First-principles data

compound; symmetry; functional; remark; result; observed
orthorhombic GaInTe3; Cmc21; BEEF-vdW; -; "strong-absorption edge at α = 10 × 10⁴ cm⁻¹ 1.376 eV; optical reflectance for 589 nm light 40.96 %; refractive index n (λ = 589 nm) 3.906; optical constant k at λ = 589 nm 1.547; refractive index n (λ = 193 nm) 1.067"; -
orthorhombic MgTeMoO6; P21212; HSE06; -; "strong-absorption edge at α = 10 × 10⁴ cm⁻¹ 4.330 eV; optical reflectance for 589 nm light 13.62 %; refractive index n (λ = 589 nm) 2.170; optical constant k at λ = 589 nm 0.000; refractive index n (λ = 193 nm) 2.384; optical constant k at λ = 193 nm 0.714"; -
tetragonal ordered Sn0.125Ge0.25Si0.625; I-42m; HSE06; -; "strong-absorption edge at α = 10 × 10⁴ cm⁻¹ 2.700 eV; optical reflectance for 589 nm light 35.22 %; refractive index n (λ = 589 nm) 3.919; optical constant k at λ = 589 nm 0.030; refractive index n (λ = 193 nm) 1.211; optical constant k at λ = 193 nm 2.863"; -
orthorhombic Au8Cs2Rb2AsP3; C222; HSE06; -; "strong-absorption edge at α = 10 × 10⁴ cm⁻¹ 1.982 eV; optical reflectance for 589 nm light 38.75 %; optical constant k at λ = 589 nm 0.913; refractive index n (λ = 193 nm) 1.431; optical constant k at λ = 193 nm 1.036"; -
tetragonal GaAgMg2Se4; I-42m; LDA; -; "strong-absorption edge at α = 10 × 10⁴ cm⁻¹ 2.450 eV; optical reflectance for 589 nm light 25.50 %; refractive index n (λ = 589 nm) 3.021; optical constant k at λ = 589 nm 0.224; refractive index n (λ = 193 nm) 2.287; optical constant k at λ = 193 nm 2.038"; -
monoclinic Ga4C3; C2/m; LAK; -; "strong-absorption edge at α = 10 × 10⁴ cm⁻¹ 2.933 eV; optical reflectance for 589 nm light 28.76 %; refractive index n (λ = 589 nm) 3.312; optical constant k at λ = 589 nm 0.056; refractive index n (λ = 193 nm) 2.506; optical constant k at λ = 193 nm 1.936"; -
cubic lutetium digermanate; -; r2SCAN; -; "strong-absorption edge at α = 10 × 10⁴ cm⁻¹ 5.537 eV; optical reflectance for 589 nm light 11.84 %; refractive index n (λ = 589 nm) 2.049; optical constant k at λ = 589 nm 0.000; refractive index n (λ = 193 nm) 2.513; optical constant k at λ = 193 nm 0.478"; -
triclinic InZnAgS3; P1; r2SCAN; -; "strong-absorption edge at α = 10 × 10⁴ cm⁻¹ 2.888 eV; optical reflectance for 589 nm light 20.93 %; refractive index n (λ = 589 nm) 2.664; optical constant k at λ = 589 nm 0.229; refractive index n (λ = 193 nm) 2.352; optical constant k at λ = 193 nm 1.565"; -
monoclinic SnSr2S3; C2/c; PBEsol; -; "strong-absorption edge at α = 10 × 10⁴ cm⁻¹ 2.133 eV; optical reflectance for 589 nm light 34.27 %; refractive index n (λ = 589 nm) 3.778; optical constant k at λ = 589 nm 0.401; refractive index n (λ = 193 nm) 1.682; optical constant k at λ = 193 nm 1.575"; -
tetragonal CdLiAgSiS4; I-4; HSE06; -; "strong-absorption edge at α = 10 × 10⁴ cm⁻¹ 4.274 eV; optical reflectance for 589 nm light 14.94 %; refractive index n (λ = 589 nm) 2.260; optical constant k at λ = 589 nm 0.000; refractive index n (λ = 193 nm) 2.360; optical constant k at λ = 193 nm 1.189"; -
monoclinic RhRb3CsO4; Cm; M06-SX; -; "strong-absorption edge at α = 10 × 10⁴ cm⁻¹ 3.702 eV; optical reflectance for 589 nm light 10.67 %; refractive index n (λ = 589 nm) 1.970; optical constant k at λ = 589 nm 0.000; refractive index n (λ = 193 nm) 1.891; optical constant k at λ = 193 nm 0.241"; -
orthorhombic Pb4Ca2Se3S3; Pmmm; r2SCAN; -; "strong-absorption edge at α = 10 × 10⁴ cm⁻¹ 2.297 eV; optical reflectance for 589 nm light 35.02 %; refractive index n (λ = 589 nm) 3.878; optical constant k at λ = 589 nm 0.282; refractive index n (λ = 193 nm) 1.333; optical constant k at λ = 193 nm 2.103"; -
monoclinic InAlCu2S4; C2; PBEsol; -; "strong-absorption edge at α = 10 × 10⁴ cm⁻¹ 1.993 eV; optical reflectance for 589 nm light 30.80 %; refractive index n (λ = 589 nm) 3.352; optical constant k at λ = 589 nm 0.661; refractive index n (λ = 193 nm) 2.486; optical constant k at λ = 193 nm 1.714"; -
monoclinic AlAgNaBS4; C2; DSH; -; "strong-absorption edge at α = 10 × 10⁴ cm⁻¹ 4.806 eV; optical reflectance for 589 nm light 15.68 %; refractive index n (λ = 589 nm) 2.311; optical constant k at λ = 589 nm 0.000; refractive index n (λ = 193 nm) 2.847; optical constant k at λ = 193 nm 1.045"; -
triclinic Hf3In4O12; P1; r2SCAN; -; "strong-absorption edge at α = 10 × 10⁴ cm⁻¹ 4.583 eV; optical reflectance for 589 nm light 12.83 %; refractive index n (λ = 589 nm) 2.116; optical constant k at λ = 589 nm 0.000; refractive index n (λ = 193 nm) 2.446; optical constant k at λ = 193 nm 0.793"; -
orthorhombic TiZrLu2O7; Imma; HSE06; -; "strong-absorption edge at α = 10 × 10⁴ cm⁻¹ 4.819 eV; optical reflectance for 589 nm light 13.36 %; refractive index n (λ = 589 nm) 2.152; optical constant k at λ = 589 nm 0.000; refractive index n (λ = 193 nm) 2.339; optical constant k at λ = 193 nm 0.692"; -
orthorhombic SnCuYS3; Ama2; PBEsol; -; "strong-absorption edge at α = 10 × 10⁴ cm⁻¹ 2.248 eV; optical reflectance for 589 nm light 38.11 %; refractive index n (λ = 589 nm) 4.208; optical constant k at λ = 589 nm 0.271; refractive index n (λ = 193 nm) 1.558; optical constant k at λ = 193 nm 2.076"; -
Zn2GeO4; I-42d; DD-PBE0; -; "strong-absorption edge at α = 10 × 10⁴ cm⁻¹ 5.113 eV; optical reflectance for 589 nm light 7.569 %; refractive index n (λ = 589 nm) 1.759; optical constant k at λ = 589 nm 0.000; refractive index n (λ = 193 nm) 1.899; optical constant k at λ = 193 nm 0.266"; Zn2GeO4 (hexagonal, R-3): refractive index 1.769 (at 589 nm, in the basal plane)
monoclinic SnCdNaKS4; C2; PBEsol; doubtful: it relaxed to a cell whose proportions differ from the given one's by over 8%; "strong-absorption edge at α = 10 × 10⁴ cm⁻¹ 2.895 eV; optical reflectance for 589 nm light 20.46 %; refractive index n (λ = 589 nm) 2.650; optical constant k at λ = 589 nm 0.056; refractive index n (λ = 193 nm) 1.984; optical constant k at λ = 193 nm 1.594"; -
monoclinic AlRbS2; C2/c; TPSS; -; "strong-absorption edge at α = 10 × 10⁴ cm⁻¹ 4.706 eV; optical reflectance for 589 nm light 10.91 %; refractive index n (λ = 589 nm) 1.986; optical constant k at λ = 589 nm 0.000; refractive index n (λ = 193 nm) 2.453; optical constant k at λ = 193 nm 1.176"; -
trigonal Al6AsN5; P31m; SG4; -; "strong-absorption edge at α = 10 × 10⁴ cm⁻¹ 3.719 eV; optical reflectance for 589 nm light 20.86 %; refractive index n (λ = 589 nm) 2.682; optical constant k at λ = 589 nm 0.000; refractive index n (λ = 193 nm) 2.778; optical constant k at λ = 193 nm 1.753"; -
rhombohedral ordered Sn0.5Ge1.5O3; R3; r²SCANh; -; "strong-absorption edge at α = 10 × 10⁴ cm⁻¹ 4.314 eV; optical reflectance for 589 nm light 12.05 %; refractive index n (λ = 589 nm) 2.063; optical constant k at λ = 589 nm 0.000; refractive index n (λ = 193 nm) 2.005; optical constant k at λ = 193 nm 0.883"; -
orthorhombic BiCa4Te2Br; Cccm; sX-LDA; -; "strong-absorption edge at α = 10 × 10⁴ cm⁻¹ 2.251 eV; optical reflectance for 589 nm light 26.57 %; refractive index n (λ = 589 nm) 3.094; optical constant k at λ = 589 nm 0.305; refractive index n (λ = 193 nm) 1.536; optical constant k at λ = 193 nm 1.834"; -
rhombohedral Ga3In2AlPAs5; R3; PBEsol; -; "strong-absorption edge at α = 10 × 10⁴ cm⁻¹ 1.808 eV; optical reflectance for 589 nm light 39.19 %; refractive index n (λ = 589 nm) 4.258; optical constant k at λ = 589 nm 0.601; refractive index n (λ = 193 nm) 1.039; optical constant k at λ = 193 nm 2.491"; -
orthorhombic antimony oxysulfide; Cmc21; GW (G0W0 from r²SCAN); -; "strong-absorption edge at α = 10 × 10⁴ cm⁻¹ 2.312 eV; optical reflectance for 589 nm light 34.71 %; refractive index n (λ = 589 nm) 3.858; optical constant k at λ = 589 nm 0.183; refractive index n (λ = 193 nm) 1.468; optical constant k at λ = 193 nm 2.186"; Sb2OS2 (kermesite, P-1): refractive index 2.75 (at 589 nm, anisotropic crystal)
β-gallium mononitride; -; HLE17; -; "strong-absorption edge at α = 10 × 10⁴ cm⁻¹ 3.859 eV; optical reflectance for 589 nm light 17.05 %; refractive index n (λ = 589 nm) 2.406; optical constant k at λ = 589 nm 0.002; refractive index n (λ = 193 nm) 2.728; optical constant k at λ = 193 nm 0.901"; refractive index 2.5 (zincblende, at 413 nm)
ZnSe; P42/mnm; AM05; -; "strong-absorption edge at α = 10 × 10⁴ cm⁻¹ 2.955 eV; refractive index n (λ = 193 nm) 2.231; optical constant k at λ = 193 nm 2.166"; ZnSe (F-43m): refractive index 2.61 (at 600 nm)
pyrochlore scandium pyrosilicate; -; HSE06; -; "strong-absorption edge at α = 10 × 10⁴ cm⁻¹ 6.453 eV; optical reflectance for 589 nm light 10.25 %; refractive index n (λ = 589 nm) 1.942; optical constant k at λ = 589 nm 0.000; refractive index n (λ = 193 nm) 2.496; optical constant k at λ = 193 nm 0.142"; Sc2Si2O7 (C2/m): refractive index 1.754 (at 589 nm, least principal value)
YScNb2O8; I-4; PBEsol; -; "strong-absorption edge at α = 10 × 10⁴ cm⁻¹ 3.980 eV; optical reflectance for 589 nm light 18.42 %; refractive index n (λ = 589 nm) 2.504; optical constant k at λ = 589 nm 0.000; refractive index n (λ = 193 nm) 2.719; optical constant k at λ = 193 nm 1.307"; -
monoclinic GaCuTeS; Cc; r2SCAN; -; "strong-absorption edge at α = 10 × 10⁴ cm⁻¹ 1.844 eV; optical reflectance for 589 nm light 36.89 %; refractive index n (λ = 589 nm) 3.704; optical constant k at λ = 589 nm 1.161; refractive index n (λ = 193 nm) 2.003; optical constant k at λ = 193 nm 2.036"; -
tetragonal ordered Si0.5Ge0.5O2; I-4; RS-DDH; -; "strong-absorption edge at α = 10 × 10⁴ cm⁻¹ 10.07 eV; optical reflectance for 589 nm light 3.295 %; refractive index n (λ = 589 nm) 1.444; optical constant k at λ = 589 nm 0.000; refractive index n (λ = 193 nm) 1.514; optical constant k at λ = 193 nm 0.000"; -
orthorhombic ZnCaSrS3; Cmcm; PBEsol; -; "strong-absorption edge at α = 10 × 10⁴ cm⁻¹ 3.637 eV; optical reflectance for 589 nm light 20.07 %; refractive index n (λ = 589 nm) 2.623; optical constant k at λ = 589 nm 0.000; refractive index n (λ = 193 nm) 2.119; optical constant k at λ = 193 nm 1.772"; -